Calculated properties

Crystal, Symmetry, System, Theory, Result
InP, P-6m2, -, PBEsol, density of states N(E) averaged over approximately EF ± 0.2 eV 0.475 states/eV per atom; mean Fermi speed 8.695 10⁵ m/s; energy relative to zinc blende 346.3 meV per atom
Y2Co2RhPb, C2/m, -, PBEsol+SOC, density of states N(E) averaged over approximately EF ± 0.2 eV 1.002 states/eV per atom; largest on-site spin moment 0.482 Bohr magnetons; magnitude of the largest atomic orbital magnetic moment 0.059 Bohr magnetons
MoFe2AlN, P4/mmm, -, r2SCAN+SOC, density of states N(E) averaged over approximately EF ± 0.2 eV 0.433 states/eV per atom; largest on-site spin moment 2.276 Bohr magnetons; magnitude of the largest atomic orbital magnetic moment 0.048 Bohr magnetons
Nb4PdAg, Cmmm, -, LDA, density of states N(E) averaged over approximately EF ± 0.2 eV 0.551 states/eV per atom
ScSnO2, R-3m, -, HSE06, density of states N(E) averaged over approximately EF ± 0.2 eV 0.106 states/eV per atom
NiCoO2, R-3m, under biaxial strain of +3.6% in the (0001) plane, HSE06, density of states N(E) averaged over approximately EF ± 0.2 eV 0.089 states/eV per atom; energy relative to the unstrained structure 27.48 meV per atom; mean biaxial stress (tension positive) 12.27 GPa
Co4HfNbSi4, Cmmm, "+2.4% strain along the [100] axis, no transverse cell relaxation", PBEsol, density of states N(E) averaged over approximately EF ± 0.2 eV 0.522 states/eV per atom; energy relative to the unstrained structure 8.559 meV per atom; applied uniaxial stress (σ > 0 for tension) 8.551 GPa
CaBi, P6_3/mmc, under biaxial strain of +0.8% in the (0001) plane, PBEsol, density of states N(E) averaged over approximately EF ± 0.2 eV 0.342 states/eV per atom; mean Fermi speed 7.630 10⁵ m/s; mean biaxial stress (tension positive) 0.643 GPa